Computed values

low-density amorphous structure of InGaZnO₄ at 5.24 grams per cubic centimetre, O atom (bonded to 1 Ga and 2 Zn at 1.81 to 1.95 Å), pristine, quenched model 6
functional: HSE06 on r2SCAN geometries
remark: such values missed their lab check; a learned potential made the glass; the sign means little, as η is near 1
C_Q (e²qQ/h) of ¹⁷O: 4.25 MHz